Simulation summary

formula & case & theory & remark & result \\
\hline
the gas-phase reaction Zn(dmamp)2 → Zn(dmamp) + dmamp & dmamp: 1-dimethylamino-2-methyl-2-propoxo & a collision-limit estimate on PBE0-D3(BJ) & not checked against measurements & log10 of an upper bound on the high-pressure rate constant in s⁻¹ (200 °C) -20.9; log10 of an upper bound on the high-pressure rate constant in s⁻¹ (300 °C) -13.4; log10 of an upper bound on the high-pressure rate constant in s⁻¹ (400 °C) -8.1 \\
gas-phase reaction Ru(CO)3(tBu-dad) → Ru(CO)2(tBu-dad) + CO & tBu-dad: 1,4-di-tert-butyl-1,4-diazabutadiene & a collision-limit estimate on PBE0-D3(BJ) & not checked against measurements; the functionals disagree widely; a ground state's spin is unsure & log10 of an upper bound on the high-pressure rate constant in s⁻¹ (200 °C) 1.6; log10 of an upper bound on the high-pressure rate constant in s⁻¹ (300 °C) 4.6; log10 of an upper bound on the high-pressure rate constant in s⁻¹ (400 °C) 6.6 \\
gas-phase reaction NbCl4(SMe) → NbCl4 + SMe & - & a collision-limit estimate on PBE0-D3(BJ) & not checked against measurements & log10 of an upper bound on the high-pressure rate constant in s⁻¹ (200 °C) -3.1; log10 of an upper bound on the high-pressure rate constant in s⁻¹ (300 °C) 0.7; log10 of an upper bound on the high-pressure rate constant in s⁻¹ (400 °C) 3.3 \\
gas-phase reaction AgCl(N2) → AgCl + N2 & - & a collision-limit estimate on ωB97M-V//PBE0-D3(BJ) & not checked against measurements & log10 of an upper bound on the high-pressure rate constant in s⁻¹ (200 °C) 12.2; log10 of an upper bound on the high-pressure rate constant in s⁻¹ (300 °C) 13.0 \\
the gas-phase reaction BiMe2(OtBu) → BiMe2 + OtBu & - & a collision-limit estimate on PBE0-D3(BJ) & not checked against measurements & log10 of an upper bound on the high-pressure rate constant in s⁻¹ (200 °C) -7.9; log10 of an upper bound on the high-pressure rate constant in s⁻¹ (300 °C) -3.2; log10 of an upper bound on the high-pressure rate constant in s⁻¹ (400 °C) 0.2 \\
gas-phase reaction Cd(OtBu)2 → Cd(OtBu) + OtBu & - & a collision-limit estimate on PBE0-D3(BJ) & not checked against measurements & log10 of an upper bound on the high-pressure rate constant in s⁻¹ (200 °C) -10.5; log10 of an upper bound on the high-pressure rate constant in s⁻¹ (300 °C) -5.2; log10 of an upper bound on the high-pressure rate constant in s⁻¹ (400 °C) -1.5 \\
gas-phase reaction Sc(EtCp)3 → Sc(EtCp)2 + EtCp & - & a collision-limit estimate on ωB97M-V//PBE0-D3(BJ) & not checked against measurements & log10 of an upper bound on the high-pressure rate constant in s⁻¹ (200 °C) -11.5; log10 of an upper bound on the high-pressure rate constant in s⁻¹ (300 °C) -5.8; log10 of an upper bound on the high-pressure rate constant in s⁻¹ (400 °C) -1.8 \\
gas-phase reaction Ge(NCO)4 → Ge(NCO)3 + NCO & - & a collision-limit estimate on r2SCAN-D4//PBE0-D3(BJ) & not checked against measurements & log10 of an upper bound on the high-pressure rate constant in s⁻¹ (200 °C) -21.8; log10 of an upper bound on the high-pressure rate constant in s⁻¹ (300 °C) -14.5; log10 of an upper bound on the high-pressure rate constant in s⁻¹ (400 °C) -9.4 \\